First-principles data

When an O(As)-V(Ga) pair in gallium(III) arsenide (0 charge state, spin-1, near-Cs symmetry) is calculated with PBEsol on HSE06 geometries, the integrated spin density summed over all As sites is 1.62 electrons, the integrated spin density summed over all Ga sites is 0.37 electrons and the integrated spin density summed over all O sites is 0.01 electrons.